DFT results

## gaseous TaFCl4, name: tetrachlorofluorotantalum
ωB97X-D3(BJ) results
maximum Cl–Ta–F valence angle: 180 degrees